Computed values

| Formula | Space group | System | Theory | Lowest ω_opt(Γ) (< 0 if imaginary) [cm-1] | Mean high-frequency relative permittivity |
|---|---|---|---|---|---|
| MgZnO2 | Pmmn | +2% biaxial strain in the (010) plane, other dimensions held | PBEsol | 114.3 | 4.213 |